Computed values

We ran MS0 on Mo2YLaO8 (I-4m2, tetragonal) (remark: doubtful: it includes the strain energy of another functional's geometry) and found that its energy of mixing from LaMoO4 and YMoO4 in the I41/amd structure is 13.75 meV/atom.